Computed values

[r2SCAN] KLiO [Cmce]: formation energy = -1.57 eV/atom